Calculated properties

Si2Sn [I4_1/amd], +0.8% isotropic strain within the (110) plane
functional: DFT (r2SCAN)
lattice parameter a: 4.103 Å
unit cell dimension c: 17.69 Å
mass per unit volume: 3.900 g/cm^3
average nearest-neighbor distance ⟨dNN⟩: 2.473 Å
shortest Si nearest-neighbour distance: 2.418 Å
longest Si–neighbour distance in the first coordination sphere: 2.585 Å

Br6PRb [C2/m], +3% isotropic strain within the (001) plane
functional: TPSSh
computed band gap: 1.40 eV